Hf$_2$CSi (Pmmn, No. 59)
functional: DFT (r2SCAN)
density: 10.55 g/cm³
lattice constant a: 3.254 Å
lattice constant b: 5.110 Å
lattice constant c: 7.519 Å
mean distance from the Hf site to its first shell of neighbours: 2.445 Å

CoCu$_3$ (Imm2, No. 44)
functional: DFT-PBEsol
density: 9.348 g/cm³
mean distance to the nearest neighbour: 2.434 Å
lattice constant a: 2.434 Å
lattice constant b: 8.275 Å
lattice constant c: 4.403 Å
mean distance from the Cu site to its 12 nearest neighbours: 2.504 Å

Pt$_2$ZrSe$_6$ (P-3m1, No. 164)
functional: PBE+D3(BJ)
lattice constant a: 3.742 Å
lattice constant c: 15.89 Å
density: 8.229 g/cm³
mean distance to the nearest neighbour: 2.575 Å
shortest distance from Se to its first shell of neighbours: 2.513 Å
longest distance from Se to its first shell of neighbours: 2.694 Å

BaKI$_3$ (P4/mbm, No. 127)
functional: HSE06@PBE
computed band gap: 4.17 eV